(001) TaCuSi surface (space group #139) | r2SCAN | surface energy per unit area 2.05 J/m²
ZnNi<sub>3</sub>F<sub>8</sub> (space group #148) | r²SCAN+U | G-modulus 58 GPa | Young modulus 153 GPa
Ag<sub>4</sub>Al<sub>3</sub>Si<sub>3</sub>O<sub>12</sub>Cl (space group #218), temperature: 300 | Boltzmann equation in PET-MAD, on a structure that the potential relaxed and DFT didn't | average lattice thermal conductivity at 300 K from the Boltzmann transport equation with a machine-learned potential 1.41 W m-1 K-1 | κ<sub>L</sub> along the highest-κ<sub>L</sub> direction (BTE, MLIP, 300 K) 1.41 W m-1 K-1 | smallest principal value of the MLIP-based BTE lattice thermal conductivity tensor at 300 K 1.41 W m-1 K-1 | ratio of maximum to minimum directional lattice thermal conductivity at 300 K from the Boltzmann transport equation with a machine learning interatomic potential 1.00 | isotropic average of κ<sub>l</sub> at 300 K in the absence of isotopic disorder (MLFF-based Boltzmann transport calculation) 1.41 W m-1 K-1 | MLIP-BTE average phonon linewidth normalized by frequency at 300 K 4.43 %
orthorhombic LaGaO3 (space group Pnma), (001) surface | r2SCAN | surface energy per unit area 1.35 J/m²
(10-11) AlB2-type lutetium diboride surface (space group #191) | r2SCAN | surface energy per unit area 2.19 J/m²
Cu<sub>2</sub>ZnGeTe<sub>4</sub> (space group #121), temperature: 300, bands: hse06 | derived from Boltzmann transport at a constant relaxation time (r²SCAN's bands fitted to HSE06's, with spin-orbit coupling), and from Boltzmann transport with scattering in proportion to the density of states (r²SCAN's bands fitted to HSE06's, with spin-orbit coupling) | intrinsic (undoped) Seebeck coefficient S at 300 K (consensus of both models) -99 uV/K
RbLuO<sub>2</sub> (space group #166), temperature: 300 | Boltzmann equation in PET-MAD, on a structure that the potential relaxed and DFT didn't | relative coherence contribution to the lattice thermal conductivity at 300 K (BTE, machine-learned potential) 1.54 % | proportion of heat-carrying phonon scattering due to 4-phonon interactions at 300 K (Peierls-Boltzmann equation, machine-learning force field) 13.0 % | κ-weighted median phonon MFP (MLIP, BTE, 300 K) 23.8 nm | phonon thermal conductivity along a at 300 K from the BTE with MLIP force constants 11.19 W m-1 K-1 | κ<sub>ph</sub>,b (300 K, MLIP + BTE) 11.19 W m-1 K-1 | phonon thermal conductivity along the c axis at 300 K from the BTE with an ML potential 5.70 W m-1 K-1
ScSbTe3 (space group R3m), temperature: 300 | r²SCAN+rVV10 | r2SCAN Boltzmann-transport lattice thermal conductivity κ<sub>l</sub> along the best-conducting direction at 300 K 3.47 W m-1 K-1 | mean κ<sub>lat</sub> at 300 K with no phonon–isotope scattering (r2SCAN phonon BTE) 2.72 W m-1 K-1 | r2SCAN BTE 4ph share of heat-carrying phonon scattering at T = 300 K 7.9 % | Λ<sub>50</sub> at 300 K (phonon BTE, r2SCAN) 25.8 nm | phononic thermal conductivity κ<sub>ph</sub> parallel to the crystallographic a axis at 300 K from the BTE at the r2SCAN level 3.47 W m-1 K-1 | lattice thermal conductivity along the b axis at 300 K (BTE, r2SCAN) 3.47 W m-1 K-1
Hf2CS2 (space group P-3m1) | HSE06 | calculated E<sub>g</sub> 0.00 eV
ordered NaSr<sub>0.5</sub>Ca<sub>0.5</sub>HgBi (space group #122) | r²SCAN+rVV10 | G-modulus 20 GPa | Young modulus 50 GPa
Tl<sub>2</sub>GeCl<sub>6</sub> (space group #225), start: HSE06 | GW (G0W0@HSE06) | calculated E<sub>g</sub> 4.25 eV
SrCrF<sub>4</sub> (space group #140) | r²SCAN+U (remark: the magnetic order is undecided) | magnetic moment per atom 0.67 Bohr magnetons per atom